InGaAlSbAs2 [C2] by DFT-PBEsol → atomic volume 26 Å³/atom
SnHfSe4 [P-3m1] by PBE+D3(BJ) → unit-cell parameter a 3.776 Å, cell parameter along the c axis 12.15 Å